Simulation summary

When a Zn atom (bonded to 4 O at 1.94 to 2.06 Å) in a-InZnO (In:Zn = 1:2) (pristine, quenched model 6) is calculated with DFT (r2SCAN) (remark: such values missed their lab check; a learned potential made the glass), the electric quadrupole interaction constant C_Q(⁶⁷Zn) is -24.2 MHz and the electric field gradient asymmetry parameter is 0.40.
When a Zn atom (bonded to 5 O; 3.54 Å from the defect) at interstitial H (charge -1; as H on metal; nearest metals Zn at 1.6 Å, Zn at 1.7 Å, Zn at 2.3 Å, Zn at 2.5 Å and Ga at 2.9 Å) in amorphous Ga-Zn oxide (Ga:Zn = 1:2) is calculated with HSE06 on r2SCAN geometries (remark: such values missed their lab check; a learned potential made the glass; usually not the lowest form at this charge), the electric quadrupole interaction constant C_Q(⁶⁷Zn) is -22.1 MHz.
When a Zn atom (bonded to 4 O at 1.92 to 2.02 Å) (the higher in coupling of 2 such) in a-GaZnO (Ga:Zn = 1:1) (pristine, quenched model 4) is calculated with HSE06 on r2SCAN geometries (remark: such values missed their lab check; a learned potential made the glass; the sign means little, as η is near 1), the electric quadrupole interaction constant C_Q(⁶⁷Zn) is 15.2 MHz.
We ran DFT (r2SCAN) on a Zn atom (bonded to 3 O and 1 H; to 4 O without the defect; 2.15 Å from the defect) at an O vacancy holding one H (charge -1; as H on metal; the missing O was bonded to 1 Ga and 3 Zn; nearest metals Zn at 1.6 Å, Zn at 2.2 Å, Zn at 2.2 Å, Ga at 2.3 Å and Zn at 3.3 Å) in amorphous Ga-Zn oxide (Ga:Zn = 1:5) (remark: such values missed their lab check; a learned potential made the glass; it may ionize in a larger cell; metals trap two of the electrons, and in HSE06 such forms are almost never as stable as charge +1) and found that its electric quadrupole interaction constant C_Q(⁶⁷Zn) is 44.9 MHz and its electric field gradient asymmetry parameter is 0.38.
When a Zn atom (neighbours O at 1.88, 1.89 and 1.89 Å; nearest metal Zn at 2.74 Å; 2.58 Å from the defect) at an O vacancy (charge +2; the missing O was bonded to 2 In and 2 Zn; nearest metals Zn at 2.0 Å, In at 2.4 Å, Zn at 2.6 Å, In at 2.9 Å and Zn at 3.3 Å) in amorphous In-Zn oxide (In:Zn = 1:5) is calculated with HSE06 on r2SCAN geometries (remark: such values missed their lab check; a learned potential made the glass), the electric quadrupole interaction constant C_Q(⁶⁷Zn) is 54.4 MHz and the electric field gradient asymmetry parameter is 0.12.
We ran HSE06 on r2SCAN geometries on a Zn atom (bonded to 4 O at 1.92 to 2.06 Å) in non-crystalline In–Ga–Zn oxide with [In]:[Ga]:[Zn] = 1:1:4 (pristine, quenched model 6) (remark: such values missed their lab check; a learned potential made the glass) and found that its electric quadrupole interaction constant C_Q(⁶⁷Zn) is 18.3 MHz.
When a Zn atom (bonded to 5 O; 3.68 Å from the defect) at an O vacancy with one H 2.4 Å away (charge -1; as H on metal; the missing O was bonded to 3 In and 1 Ga; the metals nearest to the vacant site are Ga at 1.4 Å, In at 1.9 Å, In at 2.1 Å, In at 2.5 Å and Ga at 3.4 Å) in amorphous InGaZnO4 is calculated with LAK on r2SCAN geometries (remark: such values missed their lab check; a learned potential made the glass; it may ionize in a larger cell; metals trap two of the electrons, and in HSE06 such forms are almost never as stable as charge +1), the electric quadrupole interaction constant C_Q(⁶⁷Zn) is 29.0 MHz.
When a Zn atom (bonded to 4 O; 3.93 Å from the defect) at interstitial H (charge -1; as a hydroxyl; nearest metals Zn at 2.6 Å, Zn at 2.7 Å, Zn at 2.9 Å, Ga at 3.0 Å and In at 3.2 Å) in amorphous In-Ga-Zn oxide (In:Ga:Zn = 1:3:6) is calculated with DFT (r2SCAN) (remark: such values missed their lab check; a learned potential made the glass; it may ionize in a larger cell; metals trap two of the electrons, and in HSE06 such forms are almost never as stable as charge +1), the electric quadrupole interaction constant C_Q(⁶⁷Zn) is 29.3 MHz and the electric field gradient asymmetry parameter is 0.19.
We ran HSE06 on r2SCAN geometries on a Zn atom (bonded to 4 O; 3.24 Å from the defect) at an O vacancy holding one H (charge -1; as H on metal; the missing O was bonded to 1 In, 1 Ga and 1 Zn; nearest metals Zn at 1.7 Å, Ga at 1.7 Å, In at 2.3 Å, In at 2.8 Å and Zn at 3.2 Å) in non-crystalline In–Ga–Zn oxide with [In]:[Ga]:[Zn] = 2:1:3 (remark: such values missed their lab check; a learned potential made the glass; it may ionize in a larger cell; metals trap two of the electrons, and in HSE06 such forms are almost never as stable as charge +1) and found that its electric quadrupole interaction constant C_Q(⁶⁷Zn) is 23.5 MHz.
When a Zn atom (bonded to 5 O; 3.86 Å from the defect) at an O vacancy holding one H (charge +1; as H on metal; the missing O was bonded to 3 Ga; nearest metals Ga at 1.7 Å, Ga at 2.7 Å, Ga at 2.8 Å, Ga at 3.1 Å and Ga at 3.4 Å) in a-GaZnO (Ga:Zn = 5:1) is calculated with LAK on r2SCAN geometries (remark: such values missed their lab check; a learned potential made the glass), the electric quadrupole interaction constant C_Q(⁶⁷Zn) is -11.2 MHz.
When a Zn atom (bonded to 4 O; 2.59 Å from the defect) at interstitial H (charge -1; as H on metal; nearest metals Zn at 1.6 Å, Zn at 1.7 Å, Zn at 2.0 Å, Zn at 2.6 Å and Zn at 3.4 Å) in amorphous In-Zn oxide (In:Zn = 1:3) is calculated with LAK on r2SCAN geometries (remark: such values missed their lab check; a learned potential made the glass; usually not the lowest form at this charge), the electric quadrupole interaction constant C_Q(⁶⁷Zn) is -20.3 MHz.
We ran HSE06 on r2SCAN geometries on a Zn atom (bonded to 4 O; 3.37 Å from the defect) at interstitial H (charge -1; as a hydroxyl; nearest metals Zn at 2.4 Å, Zn at 2.5 Å, Zn at 2.6 Å, Zn at 2.8 Å and In at 3.3 Å) in a-InZnO (In:Zn = 1:1) (remark: such values missed their lab check; a learned potential made the glass; it may ionize in a larger cell; metals trap two of the electrons, and in HSE06 such forms are almost never as stable as charge +1) and found that its electric quadrupole interaction constant C_Q(⁶⁷Zn) is 19.4 MHz.
We ran HSE06 on r2SCAN geometries on a Zn atom (bonded to 4 O at 1.91 to 1.98 Å) in amorphous In-Ga-Zn oxide (In:Ga:Zn = 1:4:1) (defect-free, quenched sample 7) (remark: such values missed their lab check; a learned potential made the glass) and found that its electric quadrupole interaction constant C_Q(⁶⁷Zn) is 17.3 MHz.
We ran LAK on r2SCAN geometries on a Zn atom (bonded to 4 O; 3.89 Å from the defect) at an O vacancy holding one H (charge -1; as H on metal; the missing O was bonded to 1 Ga and 2 Zn; nearest metals Zn at 1.6 Å, Ga at 1.7 Å, Zn at 2.1 Å, Zn at 3.2 Å and Ga at 3.3 Å) in non-crystalline In–Ga–Zn oxide with [In]:[Ga]:[Zn] = 1:1:2 (remark: such values missed their lab check; a learned potential made the glass; it may ionize in a larger cell; metals trap two of the electrons, and in HSE06 such forms are almost never as stable as charge +1) and found that its electric quadrupole interaction constant C_Q(⁶⁷Zn) is 39.0 MHz.
We ran HSE06 on r2SCAN geometries on a Zn atom (bonded to 4 O; 3.83 Å from the defect) at an O vacancy (charge 0; the missing O was bonded to 3 In; nearest metals In at 1.7 Å, In at 1.8 Å, In at 2.1 Å, In at 3.5 Å and In at 3.8 Å) in amorphous In-Zn oxide (In:Zn = 5:1) (remark: such values missed their lab check; a learned potential made the glass; it may ionize in a larger cell; the sign means little, as η is near 1) and found that its electric quadrupole interaction constant C_Q(⁶⁷Zn) is -16.3 MHz.
When a Zn atom (bonded to 4 O; to 5 O without the defect; 2.51 Å from the defect) at an O vacancy with one H 3.9 Å away (charge -1; as H on metal; the missing O was bonded to 1 In, 2 Ga and 1 Zn; the metals nearest to the vacant site are Ga at 1.8 Å, In at 2.0 Å, In at 2.2 Å, Zn at 2.5 Å and In at 3.2 Å) in amorphous In-Ga-Zn oxide (In:Ga:Zn = 1:2:1) is calculated with DFT (r2SCAN) (remark: such values missed their lab check; a learned potential made the glass; the structure isn't a minimum in HSE06; metals trap two of the electrons, and in HSE06 such forms are almost never as stable as charge +1), the electric quadrupole interaction constant C_Q(⁶⁷Zn) is 20.8 MHz and the electric field gradient asymmetry parameter is 0.46.
We ran DFT (r2SCAN) on a Zn atom (bonded to 4 O at 1.92 to 2.08 Å) in non-crystalline In–Ga–Zn oxide with [In]:[Ga]:[Zn] = 2:3:1 (pristine, quenched model 6) (remark: such values missed their lab check; a learned potential made the glass) and found that its electric quadrupole interaction constant C_Q(⁶⁷Zn) is 21.3 MHz and its electric field gradient asymmetry parameter is 0.63.
We ran HSE06 on r2SCAN geometries on a Zn atom (bonded to 4 O; 2.32 Å from the defect) at an O vacancy holding two H (charge 0; as two H on metals; the missing O was bonded to 1 In and 2 Ga; nearest metals Ga at 2.0 Å, Ga at 2.2 Å, In at 2.7 Å, In at 3.4 Å and In at 3.6 Å) in non-crystalline In–Ga–Zn oxide with [In]:[Ga]:[Zn] = 3:1:1 (remark: such values missed their lab check; a learned potential made the glass) and found that its electric quadrupole interaction constant C_Q(⁶⁷Zn) is -34.8 MHz.
We ran LAK on r2SCAN geometries on a Zn atom (bonded to 4 O; 3.74 Å from the defect) at interstitial H (charge -1; as a hydroxyl; nearest metals Ga at 2.4 Å, Zn at 2.5 Å, In at 2.6 Å, Zn at 2.8 Å and Zn at 2.8 Å) in non-crystalline In–Ga–Zn oxide with [In]:[Ga]:[Zn] = 1:3:2 (remark: such values missed their lab check; a learned potential made the glass; metals trap two of the electrons, and in HSE06 such forms are almost never as stable as charge +1) and found that its electric quadrupole interaction constant C_Q(⁶⁷Zn) is 50.8 MHz.
We ran HSE06 on r2SCAN geometries on a Zn atom (bonded to 4 O at 1.98 to 2.02 Å) in a-InZnO (In:Zn = 2:1) (pristine, quenched model 6) (remark: such values missed their lab check; a learned potential made the glass) and found that its electric quadrupole interaction constant C_Q(⁶⁷Zn) is 21.2 MHz.
When a Zn atom (bonded to 4 O; 3.63 Å from the defect) at an O vacancy (charge +2; the missing O was bonded to 3 In and 1 Zn; nearest metals Zn at 2.0 Å, In at 2.2 Å, In at 2.6 Å, Zn at 2.8 Å and In at 3.2 Å) in amorphous In-Ga-Zn oxide (In:Ga:Zn = 2:1:2) is calculated with LAK on r2SCAN geometries (remark: such values missed their lab check; a learned potential made the glass; the sign means little, as η is near 1), the electric quadrupole interaction constant C_Q(⁶⁷Zn) is 21.2 MHz.